Computed values

Within rev-vdW-DF2//r2SCAN+rVV10, the reaction [C4H4S]* + Ru(tmm)(CO)3 → [C4H4S]Ru(tmm)(CO)2* + CO (Ru(tmm)(CO)3 = tricarbonyl(trimethylenemethane)ruthenium) at a full inhibitor layer of thiophene (bound by thiophene → C4H4S*; 2.5 per nm²), less one molecule per cell, on bare Ru(0001) slab (surface cell area 1.57 nm²) (remark: not checked against measurements; other bonds change too) is found to have a ΔE_rxn (separated reactants → adsorbed products) of -2.41 eV and a ΔE_rxn (separated reactants → separated products) of -1.17 eV.
the reaction MoI* + H* → Mo* + HI* on Mo(111) was studied in r2SCAN+rVV10//rev-vdW-DF2 (remark: this method puts whole depositions too far uphill), where its ΔE of reaction with adsorbates at infinite separation equals 2.57 eV.